We ran DFT (r2SCAN) on SrRhIrAs2 (I-4m2, #119) and found that its mean atoms-in-molecules (AIM) charge on Sr is 1.42 e, its mean atoms-in-molecules (AIM) charge on Rh is -0.23 e, its mean atoms-in-molecules (AIM) charge on Ir is -0.54 e and its mean atoms-in-molecules (AIM) charge on As is -0.32 e.
When La2AlSiBr2 (P3m1, #156) is calculated with r2SCAN+rVV10, the computed energy band gap is 0.0 eV.
When LaAgSbO (P4/nmm) is calculated with DFT (r2SCAN), the La 5d orbital occupancy per atom is 1.4, the occupied La 5d band center relative to the Fermi level is -3.94 eV, the La 4f orbital occupancy per atom is 0.2, the occupied La 4f band center relative to the Fermi level is -3.09 eV, the Ag 4d orbital occupancy per atom is 9.8 and the occupied Ag 4d band center relative to the Fermi level is -4.57 eV.
We ran r2SCAN+rVV10 on C8H8O3S (P21/c, #14) and found that its C 2p orbital occupancy per atom is 2.9, its carbon 2p band centre (filled states only, valence band top at zero) is -4.51 eV, its H 1s orbital occupancy per atom is 0.7, its hydrogen 1s band centre (filled states only, valence band top at zero) is -5.39 eV, its O 2p orbital occupancy per atom is 4.7 and its oxygen 2p band centre (filled states only, valence band top at zero) is -3.02 eV.
When Ti3VS4 (P2/m, #10) is calculated with DFT (r2SCAN), the site-projected magnetic moment of V is 1.97 Bohr magnetons.
We ran r2SCAN+U on FrMgCoF6 (Imma, #74) and found that its a-axis hole mass m_h,a is 7.2 mₑ, its hole mass along the b-axis is 20 mₑ and its hole effective mass along [001] is 49 mₑ.
When SrIn (Cmcm, #63) is calculated with DFT (r2SCAN), the magnitude of e²qQ/h at the In site is 202 MHz and the frequency of the uppermost In NQR line is 33.4 MHz.
When RbPtGe2 (Cmcm, #63) is calculated with DFT (r2SCAN), the Ge 4p orbital occupancy per atom is 2.7 and the occupied Ge 4p band center relative to the Fermi level is -3.03 eV.
We ran DFT (r2SCAN) on Ni2Cu3Zn3 (P-62m) and found that its PDOS(E_F) of nickel 3d orbitals per eV per atom of Ni is 0.42, its PDOS(E_F) of copper 3d orbitals per eV per atom of Cu is 0.084 and its PDOS(E_F) of zinc 3d orbitals per eV per atom of Zn is 0.011.
We ran r2SCAN+U on ZnAlMoO4 (Cmcm, #63) and found that its ratio of bulk modulus to shear modulus is 2.88, its longitudinal wave velocity is 7.20 km/s, its sound velocity v_T (shear mode) is 3.51 km/s, its average sound velocity is 3.94 km/s, its θ_D is 523 K and its minimum lattice contribution to the thermal conductivity is 1.6 W/(m K).
When Ac2U2O7 (Fd-3m, #227) is calculated with r2SCAN+U shifted to the HSE06 gap, the linear absorption coefficient (direct transitions, 589 nm) is 0.97 per μm and the limiting efficiency of a 0.5-micrometre-thick solar cell based on the direct absorption spectrum is 17.9 %.
We ran r2SCAN+U on BaCu2(PO4)2 (P-1, #2) and found that its Ba 5p orbital occupancy per atom is 6.0, its barium 5p band centre (filled states only, valence band top at zero) is -10.31 eV, its Cu 3d orbital occupancy per atom is 9.2, its copper 3d band centre (filled states only, valence band top at zero) is -3.38 eV, its P 3p orbital occupancy per atom is 1.1 and its phosphorus 3p band centre (filled states only, valence band top at zero) is -5.08 eV.
We ran DFT (r2SCAN) on SrLa5Zn6 (Cmmm, #65) (remark: metallic, and in good metals electrons carry most of the heat) and found that its ratio of bulk modulus to shear modulus is 1.83, its longitudinal wave velocity is 3.60 km/s, its sound velocity v_T (shear mode) is 2.03 km/s, its average sound velocity is 2.25 km/s, its θ_D is 224 K and its minimum lattice contribution to the thermal conductivity is 0.47 W/(m K).
When C16H16BrF3O2 (P21, #4) is calculated with r2SCAN+rVV10, the hole mass along the b-axis is 9.0 mₑ and the hole band mass in a direction inclined at 2° to [001] is 14 mₑ.
We ran DFT (r2SCAN) on LaRhPb (P-62m, #189) and found that its mean atoms-in-molecules (AIM) charge on La is 1.41 e, its mean atoms-in-molecules (AIM) charge on Rh is -1.11 e and its mean atoms-in-molecules (AIM) charge on Pb is -0.31 e.
We ran hybrid DFT (HSE06) on Cs3LaU2O9 (P-3m1, #164) and found that its computed direct band gap is 3.65 eV, its computed band gap including spin-orbit coupling is 2.97 eV and its computed minimum direct band gap with spin-orbit coupling is 2.99 eV.